monoclinic titanium manganese sulfide (TiMn2S6) [No. 12] was studied in r2SCAN-L (remark: doubtful: it includes the strain energy of another functional's geometry), where its E_form equals -0.99 eV atom⁻¹.
trigonal Co2Ge3Ni5Si [No. 156] was studied in TM (remark: doubtful: it includes the strain energy of another functional's geometry), where its E_form equals -0.32 eV atom⁻¹.
tetragonal barium lutetium palladium oxide (BaLu2PdO5) [No. 127] was studied in SevenNet-0 (machine-learned potential), where its E_form equals -2.75 eV atom⁻¹.
monoclinic tantalum niobium vanadium carbide (TaNb4VC3) [No. 8] was studied in mBEEF (remark: doubtful: it includes the strain energy of another functional's geometry), where its E_form equals -0.51 eV atom⁻¹.
Within GAM, orthorhombic intermetallic BaAg2Pd [No. 63] (remark: doubtful: it includes the strain energy of another functional's geometry) is found to have an E_form of -0.11 eV atom⁻¹.
Ca5Ga4Pb [P4/mmm] was studied in HSE06, where its E_form equals -0.44 eV atom⁻¹.
tetragonal intermetallic Pt5LiAg2 [No. 139] was studied in vdW-DF3-opt2 (remark: doubtful: it includes the strain energy of another functional's geometry), where its E_form equals -0.18 eV atom⁻¹.
hexagonal intermetallic NbMoIr6 [No. 187] was studied in LDA (remark: doubtful: it includes the strain energy of another functional's geometry), where its E_form equals -0.48 eV atom⁻¹.